DFT results

diamond cubic Si (Fd-3m, #227), rhodium at a substitutional site, minimum-energy configuration at every charge state by r2SCAN meta-GGA (remark: the spin is unsure) → (0/−1) defect level above the top of the valence band 0.75 eV, pressure coefficient of ε(0/-1) − EV -10 meV/GPa, pressure coefficient of EC − ε(0/-1) -8 meV/GPa [measured: Si (Fd-3m): defect level below the conduction band 0.33 eV (for Rh, acceptor, substitutional, hydrogenated sample)]
SiHMe3 adsorbed on 4H-SiC(0001), with one H on each top Si atom, coverage 1.02 per nm², intact by r2SCAN+rVV10 → q_ads (Bader, net) -0.01 e, adsorption-induced vacuum level shift 0.20 eV
alpha-Al2O3 (R-3c), In on Al's site, charge +1, spin 1/2, about C1 symmetry, nucleus: Al with 6 O at 1.85 to 1.97 Å, 3.23 Å from the atom with the most spin by PBEsol on HSE06 geometries (remark: the isotropic part lacks core polarization) → a_iso(²⁷Al) -5.13 MHz, axial hyperfine coupling constant b of ²⁷Al with A∥ = a + 2b 0.45 MHz
Si36F8O68 model of FSG (SiOF) containing 7 atom % F, one N2 molecule, at the migration bottleneck of one glass model, inside a ring with 7 Si and 7 O members, centred 2.2 Å from the nearest atom before gas insertion, tightest contact 2.55 Å from guest N to host O by r2SCAN+rVV10 (remark: the glass is a bond-switching model) → jump length across the barrier 8.7 Å, greatest start-to-end displacement of an atom of the glass matrix in the activated hop 0.3 Å, diffusion barrier of that individual hop from its less stable site, with coarser settings 0.81 eV, single-hop migration barrier from the deeper site (coarser settings) 0.96 eV
a-InGaZnO4 (cooling rate 3 K/ps), O atom (bonded to 1 In, 1 Ga and 1 Zn; 3.01 Å from the defect) at interstitial H (charge -1; as H on metal; nearest metals In at 1.7 Å, Zn at 2.5 Å, Ga at 2.7 Å, Ga at 2.7 Å and Ga at 3.6 Å) by r2SCAN meta-GGA (remark: such values missed their lab check; a learned potential made the glass; usually not the lowest form at this charge; includes a lasting rearrangement of the glass) → oxygen-17 quadrupolar coupling C_Q 3.65 MHz, EFG tensor asymmetry 0.89
eta2-CuAl (C2/m, #12) by HSE06 hybrid DFT (remark: not checked against measurements) → total Fermi surface area, summed over both spins 25.0 Å⁻², ⟨vF⟩ 13.5 ×10⁵ m/s, g(EF), electronic density of states per atom at the Fermi level 0.166 states/(eV atom)
HfO2 (Pca2₁) doped with Ce at 6.25% of the cation sublattice, (111) film, biaxial strain ε = -2%, one quasi-random cation arrangement in a Hf30Ce2O64 cell by r2SCAN+rVV10 → unit-cell volume per cation site 32.87 Å^3, average polar anion displacement relative to the fluorite structure 0.288 Å, σin-plane, mean (+ tensile, − compressive) -8.4 GPa
gas-phase dissociative ionization e⁻ + Hacac → CH3C(CH)OH⁺ (rearranged) + CH3CO + 2 e⁻, parent molecule: acetylacetone (enol) by r2SCAN-D4//ωB97X-D3(BJ) → thermodynamic threshold energy at 0 K 11.79 eV
Ge dangling bond back-bonded to three Ge atoms near the SiO2/Ge(001) interface, 0.7 Å into the Ge from interface 1, total charge 0, reaction: Ge• + H2 → Ge-H + H by r2SCAN + transition-state theory with a kT/h prefactor (remark: one path at one site in one model; not checked against measurements) → log10 kf (kf in s⁻¹, ZPE-corrected) at 125 °C -5.0, log10 kf (kf in s⁻¹, ZPE-corrected) at 400 °C 2.5
amorphous In2O3, In atom (bonded to 5 O; 3.13 Å from the defect) at interstitial H (charge -1; as a hydroxyl; nearest metals In at 2.7 Å, In at 2.7 Å, In at 2.8 Å, In at 3.0 Å and In at 3.1 Å) by r2SCAN meta-GGA (remark: not checked against measurements; a learned potential made the glass; it may ionize in a larger cell; metals trap two of the electrons, and in HSE06 such forms are almost never as stable as charge +1; without the cell's charged background, about 0.2 eV higher per unit of positive charge; with the core hole its sign may differ) → initial-state In 1s binding energy relative to the average for indium in the defect-free film -0.11 eV, initial-state ΔBE(In 1s) vs. the same atom without the defect 0.13 eV
amorphous Si3N4 with 4.3 NH2 and 4.3 NH per nm², H2 adsorbed on a full inhibitor layer of butanoic acid (bound by nPrCOOH + NH2* → C4H7O2* + NH3; 4.3 per nm²), 1.16 nm² cell, gas at 10 Pa by transition-state theory on r2SCAN+rVV10 (remark: this method missed its lab check on layers' densities and losses; one patch of a glass that a learned potential made; the slab has a lower form) → log10 θ_mol,eq (fractional, non-reactive) at 250 °C -7.6
H-transfer step from adsorbed H2O to the Ir(211) surface, H2O* → OH* + H* by RPBE//rev-vdW-DF2 → forward activation barrier from the adsorbed reactant 0.64 eV, Ea,app (from the gas-phase reactant) 0.36 eV
RhSi (Pnma, #62), unsupported nanowire of diameter 0.47 nm with its axis along [001], made, 8-atom Rh4Si4 repeat unit by PBEsol on rescaled r2SCAN geometries (remark: not checked against measurements; partly reconstructed from the ideal cut) → energy ΔE above the bulk crystalline phase (T = 0 K) 1.678 eV/atom, surface excess energy based on nominal area at 0 K 2.32 J/m2
aqueous cleavage of the Si-O bond of SiF3-OB(OH)3⁻ (a cluster model of borosilicate glass) by acid hydrolysis with H3O⁺, 3 additional explicit water molecules, 1 M etchant, associative mechanism by ωB97M-V/SMD//B3LYP-D4 (remark: this method missed its lab check) → Gibbs free energy of the reactant complex relative to the separated reactants at 25 °C -4.2 kJ/mol, relative Gibbs energy of TS1 (Si-O formation, 25 °C, separated reactants taken as zero) 12.5 kJ/mol, free-energy difference at 25 °C (first intermediate, an adduct, minus separated reactants) 8.0 kJ/mol, relative free energy of the second transition structure (H transfer) at 25 °C, with the sum of the isolated reactants set to zero 20.9 kJ/mol, ΔG(IM2) relative to isolated reactants (adduct, T = 25 °C) 7.8 kJ/mol, Gibbs free energy of TS3 (H transfer) relative to the separated reactants at 25 °C 12.4 kJ/mol
o-HfO2 (Pca21, #29), diffusion of interstitial argon, path: the lowest for long-range travel along one line, charge 0 by r2SCAN meta-GGA (remark: not checked against measurements) → energy barrier to migration with the cell volume changed hydrostatically by -1.5% 1.532 eV, energy barrier to migration with the cell volume changed hydrostatically by +1.5% 1.529 eV, diffusion barrier at +2% equibiaxial strain in the (001) plane 1.746 eV, Em under [100] uniaxial stress at -1% strain 1.478 eV, Em under [100] uniaxial stress at +1% strain 1.611 eV
BaTiO3 (P4mm), tetragonal perovskite structure, in tension along [001], other stresses relaxed by r2SCAN meta-GGA (remark: this method missed its lab check; in r2SCAN the structure is unstable, or nearly so, even before it's strained; another distortion may set in much earlier; the structure may change to another form before the highest stress; the functionals may not fail in the same way; earlier instabilities weren't tested) → tensile σ_ideal (first true-stress peak) 19.2 GPa
Cu2O(100) with 5.6 bridging OH per nm² (a model of copper's native oxide), reaction O-H* + Ru(tmm)(CO)3 → O-Ru(CO)3(tmm·H)* (Ru(tmm)(CO)3 = tricarbonyl(trimethylenemethane)ruthenium) at a full inhibitor layer of acetylacetone (enol) (bound by Hacac + OH* → C5H7O2* + H2O; 2.8 per nm²), less one molecule per cell,, 1.43 nm² cell, gas at 10 Pa by transition-state theory on rev-vdW-DF2//r2SCAN+rVV10 (remark: not checked against measurements; the product can fall back, so it assumes a further step that takes 1 s; with estimated vibrations) → log10 of the net rate per site in s⁻¹ at 150 °C, for this reaction in the absence of competing ones -17.0, log10 of the net rate per site in s⁻¹ at 250 °C, for this reaction in the absence of competing ones -16.4, log10 of the net rate per site in s⁻¹ at 350 °C, for this reaction in the absence of competing ones -16.0
Si0.5Ge0.5(100)(2×1) with one F per dimer atom, etch step (*Ge)SiF3 + F2(g) → *GeF + SiF4(g) (F2 breaking the last Si-Ge back bond; once the site has reacted with 2 F2), initial bond lengths at one Si site: Si–F 1.56, 1.59, 1.59 Å, Si–Ge 2.36 Å, cell area 1.22 nm² by rev-vdW-DF2//r2SCAN+rVV10 (remark: not checked against measurements; one random arrangement of the alloy) → reaction energy from the separated reactants to the separated products -6.65 eV
amorphous SiO2 slab bearing 4.1 OH per square nanometer of surface, band of the rock of CH3 bonded to Si (mixed with the antisymmetric Si-C stretch of CH3 bonded to Si; the 3rd highest in wavenumber of 3 such; one mode per cell) at the reacting site after the step O-H* + SiMe3(NMe2) → O-SiMe2(NMe2)* + CH4, simulation cell of 1.5 nm² by rev-vdW-DF2 (remark: such values missed their lab check in r2SCAN+rVV10; one small patch, and a learned potential made the glass; the product may have lower forms) → band position (harmonic approximation) 674 cm-1
cyclo[C(CCH)CHCHCHCHCH]* + * → cyclo[C(CCH)CCHCHCHCH]* + H* over Mo(110) by harmonic transition-state theory on rev-vdW-DF2 (remark: this method missed its lab check on barriers) → 200 °C forward rate constant, log10(k/s⁻¹) 3.8, 300 °C forward rate constant, log10(k/s⁻¹) 5.4, 400 °C forward rate constant, log10(k/s⁻¹) 6.6, log10 of the reverse rate constant in s⁻¹ at 300 °C, per site at unit coverages 5.9, log10 of the reactive sticking probability at 300 °C 0.0
Pca2₁ ZrO2 with 3.12% Mg on cation sites, compensated by vacancies on 1.56% of O sites, film orientation (001), biaxial strain -2%, one Zr31MgO63 SQS, switching path: uniform, via Pbcm, oxygen through the cation planes by r2SCAN+rVV10 (remark: this method missed its lab check; real films switch at far lower fields) → intrinsic Ec from the steepest slope of the path (forward) 13.5 MV/cm, intrinsic coercive field from the maximum slope of the switching path, backward 13.5 MV/cm
trigonal YOF, carbon at an interstitial site by HSE06 hybrid DFT → shortest C–O bond length, q = +4 1.27 Å, shortest C–O bond length, q = +2 1.33 Å, shortest C–O bond length, q = +1 1.42 Å, shortest C–O bond length, q = 0 1.52 Å
amorphous InGaZnO_x (In/Ga/Zn molar ratio 1/1/4), O atom (of a hydroxyl; neighbours Ga at 1.99 Å (which has 5 O), Zn at 2.01 Å (4 O), Zn at 2.18 Å (5 O); H at 0.979 Å; 0.98 Å from the defect) at interstitial H (charge +1; as a hydroxyl; nearest metals Zn at 2.4 Å, Ga at 2.5 Å, Zn at 2.7 Å, Zn at 2.7 Å and Zn at 2.7 Å), 1 eV broadening, energies calibrated against the measured ZnO peak by r2SCAN with half a core hole (remark: not checked against measurements; a learned potential made the glass; includes a lasting rearrangement of the glass) → O K-edge absorption cross section at the 1st of 2 peaks 0.91 Mb, O K-edge XANES peak height (absolute cross section, 2nd of 2 peaks) 1.29 Mb
Si2N2O, primary knock-on oxygen atom, 200-atom sinoite supercell with a > b > c at 0 K, struck atom 2-fold coordinated by Si, momentum along [0.34 -0.12 -1], at 70° to the direction of a bonded atom, initial line of flight passing 0.9 Å from the N atom 3.4 Å ahead by r2SCAN molecular dynamics → maximum displacement of the primary knock-on atom after a recoil of 9.95 eV 1.96 Å, maximum displacement of the primary knock-on atom after a recoil of 10.9 eV 2.44 Å, maximum displacement of the primary knock-on atom after a recoil of 11.9 eV 2.82 Å
gaseous GeCl(NH2), name: amidochlorogermanium by ωB97M-V without VV10//ωB97X-D3(BJ) (remark: not checked against measurements) → average static electronic dipole polarizability 8.42 Å^3
bare Ru(0001), reaction [C4H9S]* + HfCp2Cl2 → Cl* + [C4H9S]Hf(C5H5)2Cl (HfCp2Cl2 = dichlorobis(cyclopentadienyl)hafnium) at a full inhibitor layer of butanethiol (bound by BuSH → C4H9S* + ½ H2; 5.7 per nm²), 1.57 nm² cell, gas at 10 Pa by transition-state theory on r2SCAN+rVV10 (remark: not checked against measurements; from a constrained structure, not a true saddle; with estimated vibrations) → log10 of the pre-exponential factor for the reaction from the adsorbed state in s⁻¹ at 250 °C 11.6, lg(k/s⁻¹) for the reaction starting from the adsorbed state, 250 °C -60.6
Sb-for-N substitution in a suspended h-BN monolayer by dielectric-dependent range-separated hybrid r2SCAN → lowest-energy charge state for a mid-gap Fermi level 0.00 e, largest stable q (signed) 1 e, lowest accessible stable charge state q -1 e
amorphous InGaZnO_x (In/Ga/Zn molar ratio 2/1/1), Zn atom (bonded to 4 O; to 3 O without the defect; 3.13 Å from the defect) at an O vacancy holding two H (charge 0; as two H on metals; the missing O was bonded to 3 In and 1 Zn; nearest metals In at 2.0 Å, In at 2.2 Å, In at 2.3 Å, Zn at 3.1 Å and Ga at 3.6 Å) by r2SCAN meta-GGA (remark: not checked against measurements; a learned potential made the glass; with the core hole its sign may differ) → initial-state Zn 1s binding energy relative to the average for zinc in the defect-free film 0.44 eV, initial-state ΔBE(Zn 1s) vs. the same atom without the defect -0.41 eV
Rh (Fm-3m, #225), [111] tensile test at a constant confining pressure of 8 GPa, other stresses relaxed, stress and strain measured from the hydrostatically compressed state by r2SCAN meta-GGA (remark: run without spin, though a magnetic state lies lower at the highest stress) → lateral strain in the [1-10] direction at 1% elongation -0.2 %, lateral strain in the [1-10] direction at 2.5% elongation -0.5 %, lateral strain in the [1-10] direction at 5% elongation -0.9 %, lateral strain in the [1-10] direction at 7.5% elongation -1.3 %
reaction Ta(CH2)* → Ta* + CH2* on Al-terminated Al3Ta(110) by harmonic transition-state theory on RPBE//rev-vdW-DF2 (remark: the saddle has no imaginary mode on a rigid slab) → 200 °C forward rate constant, log10(k/s⁻¹) -4.3, 300 °C forward rate constant, log10(k/s⁻¹) -1.5, 400 °C forward rate constant, log10(k/s⁻¹) 0.5, log10 of the reverse rate constant in s⁻¹ at 300 °C, per site at unit coverages 5.0
gas-phase reaction CuCl2 → CuCl + Cl by a collision-limit estimate on r2SCAN-D4//PBE0-D3(BJ) (remark: not checked against measurements) → upper bound on log10(k∞/s⁻¹) at 200 °C -17.9, upper bound on log10(k∞/s⁻¹) at 300 °C -11.9, upper bound on log10(k∞/s⁻¹) at 400 °C -7.7
electron-impact fragmentation of SiHBr2I gas into the cation SiHBr2⁺ and the atomic anion I⁻ by r2SCAN-D4//ωB97X-D3(BJ) (remark: not checked against measurements) → thermodynamic threshold energy at 0 K 7.70 eV